Calculated properties

HgIn2Se3 in C2/m / r2SCAN+rVV10 / mean Bader basin volume (Hg) 27.1 Å³ / mean Bader basin volume (In) 20.8 Å³ / mean Bader basin volume (Se) 36.1 Å³
AlGaAg3 in Cmcm / r²SCAN / mean Bader basin volume (Ag) 18.7 Å³ / mean Bader basin volume (Ga) 17.3 Å³ / mean Bader basin volume (Al) 10.7 Å³
Ru5FeTa6 in Immm / r²SCAN / mean Bader basin volume (Ta) 13.7 Å³ / mean Bader basin volume (Fe) 13.3 Å³ / mean Bader basin volume (Ru) 18.1 Å³
GaIn2Mg4 in Cmcm / r²SCAN / mean Bader basin volume (Mg) 8.5 Å³ / mean Bader basin volume (In) 40.7 Å³ / mean Bader basin volume (Ga) 42.6 Å³
AlIn2Au8 in Immm / r²SCAN / mean Bader basin volume (Au) 20.9 Å³ / mean Bader basin volume (In) 15.7 Å³ / mean Bader basin volume (Al) 5.7 Å³
C12H9ClMnN8 in P-1 / r2SCAN+rVV10 / mean Bader basin volume (Mn) 10.3 Å³ / mean Bader basin volume (C) 10.5 Å³ / mean Bader basin volume (N) 14.1 Å³ / mean Bader basin volume (H) 6.1 Å³ / mean Bader basin volume (Cl) 29.8 Å³
In6Pt4Sr in I-42m / r²SCAN / mean Bader basin volume (Sr) 19.2 Å³ / mean Bader basin volume (Pt) 24.7 Å³ / mean Bader basin volume (In) 21.7 Å³
In4Rh in P4/mmm / r²SCAN / mean Bader basin volume (Rh) 21.8 Å³ / mean Bader basin volume (In) 24.9 Å³
Ni7SnSb2 in I4/mmm / r²SCAN / mean Bader basin volume (Ni) 12.7 Å³ / mean Bader basin volume (Sn) 14.8 Å³ / mean Bader basin volume (Sb) 20.1 Å³
La2AuZn3 in Pmm2 / r²SCAN / mean Bader basin volume (La) 23.2 Å³ / mean Bader basin volume (Au) 28.1 Å³ / mean Bader basin volume (Zn) 21.4 Å³
Pd2Mo3N in P4_132 / r²SCAN / mean Bader basin volume (Mo) 13.2 Å³ / mean Bader basin volume (Pd) 15.5 Å³ / mean Bader basin volume (N) 8.8 Å³
Mn2ZnMgO6 in R3 / r2SCAN+U / mean Bader basin volume (Mg) 4.6 Å³ / mean Bader basin volume (Zn) 8.9 Å³ / mean Bader basin volume (Mn) 6.6 Å³ / mean Bader basin volume (O) 11.7 Å³
SnPbK2Te4 in I-42m / r2SCAN+rVV10 / mean Bader basin volume (K) 21.9 Å³ / mean Bader basin volume (Pb) 30.4 Å³ / mean Bader basin volume (Sn) 24.4 Å³ / mean Bader basin volume (Te) 46.1 Å³
CrHfF6 in I4/mmm / r2SCAN+U / mean Bader basin volume (Cr) 10.5 Å³ / mean Bader basin volume (Hf) 9.8 Å³ / mean Bader basin volume (F) 16.7 Å³
Zn3Zr4 in I4/mmm / r²SCAN / mean Bader basin volume (Zr) 19.7 Å³ / mean Bader basin volume (Zn) 18.9 Å³
K4GeSiSe6 in P1 / r2SCAN+rVV10 / mean Bader basin volume (K) 22.3 Å³ / mean Bader basin volume (Ge) 16.0 Å³ / mean Bader basin volume (Si) 8.7 Å³ / mean Bader basin volume (Se) 41.7 Å³
RhLa6Ge2S14 in P1 / r²SCAN / mean Bader basin volume (La) 20.8 Å³ / mean Bader basin volume (Rh) 16.2 Å³ / mean Bader basin volume (Ge) 12.1 Å³ / mean Bader basin volume (S) 27.0 Å³
C24H30N6O6S4 in P-1 / r2SCAN+rVV10 / mean Bader basin volume (C) 10.6 Å³ / mean Bader basin volume (H) 5.0 Å³ / mean Bader basin volume (O) 16.8 Å³ / mean Bader basin volume (N) 16.6 Å³ / mean Bader basin volume (S) 15.4 Å³
C16H26Co2O4P2 in P-1 / r2SCAN+rVV10 / mean Bader basin volume (Co) 10.5 Å³ / mean Bader basin volume (H) 6.9 Å³ / mean Bader basin volume (C) 11.2 Å³ / mean Bader basin volume (P) 9.6 Å³ / mean Bader basin volume (O) 20.4 Å³
PrKSiSe4 in P2_1 / r2SCAN+rVV10 / mean Bader basin volume (K) 22.1 Å³ / mean Bader basin volume (Pr) 20.7 Å³ / mean Bader basin volume (Si) 7.8 Å³ / mean Bader basin volume (Se) 37.2 Å³
Pd7Ge2Bi in I4/mmm / r²SCAN / mean Bader basin volume (Pd) 17.4 Å³ / mean Bader basin volume (Ge) 12.8 Å³ / mean Bader basin volume (Bi) 19.5 Å³
InMnPt2 in I4/mmm / r²SCAN / mean Bader basin volume (Pt) 19.8 Å³ / mean Bader basin volume (Mn) 10.8 Å³ / mean Bader basin volume (In) 14.1 Å³
VTaSi4 in P2 / r²SCAN / mean Bader basin volume (Ta) 13.6 Å³ / mean Bader basin volume (V) 10.0 Å³ / mean Bader basin volume (Si) 14.4 Å³
TiSc2Rb2S6 in C2/m / r2SCAN+rVV10 / mean Bader basin volume (Rb) 27.0 Å³ / mean Bader basin volume (Sc) 10.0 Å³ / mean Bader basin volume (Ti) 9.0 Å³ / mean Bader basin volume (S) 30.0 Å³
AgPt2Sr4 in Cm / r²SCAN / mean Bader basin volume (Sr) 24.3 Å³ / mean Bader basin volume (Pt) 41.1 Å³ / mean Bader basin volume (Ag) 43.1 Å³
Hf4AuS8 in F-43m / r²SCAN / mean Bader basin volume (Au) 24.6 Å³ / mean Bader basin volume (Hf) 12.5 Å³ / mean Bader basin volume (S) 26.9 Å³
Ga12InY4 in Im-3m / r²SCAN / mean Bader basin volume (Y) 16.4 Å³ / mean Bader basin volume (In) 23.4 Å³ / mean Bader basin volume (Ga) 20.5 Å³
PtLa2P2 in P6_3/mmc / r²SCAN / mean Bader basin volume (La) 21.6 Å³ / mean Bader basin volume (Pt) 22.9 Å³ / mean Bader basin volume (P) 26.6 Å³
TiZrSb in P4/nmm / r²SCAN / mean Bader basin volume (Zr) 17.5 Å³ / mean Bader basin volume (Ti) 13.9 Å³ / mean Bader basin volume (Sb) 30.4 Å³
Y3AsSe2 in Immm / r²SCAN / mean Bader basin volume (Y) 16.0 Å³ / mean Bader basin volume (As) 33.3 Å³ / mean Bader basin volume (Se) 32.0 Å³
NbOI2Cl in C2 / r2SCAN+rVV10 / mean Bader basin volume (Nb) 11.7 Å³ / mean Bader basin volume (O) 14.8 Å³ / mean Bader basin volume (I) 44.4 Å³ / mean Bader basin volume (Cl) 28.8 Å³
TiAg2Te3 in P2_1/m / r2SCAN+rVV10 / mean Bader basin volume (Ag) 20.6 Å³ / mean Bader basin volume (Ti) 11.6 Å³ / mean Bader basin volume (Te) 36.4 Å³